First-principles data

1. Rb2RuF6 (P-3m1, trigonal): r2SCAN meta-GGA largest spin moment within a sphere 1.18 μB
2. AgPd(SO4)2 (P-1, triclinic): r2SCAN meta-GGA largest spin moment within a sphere 0.61 μB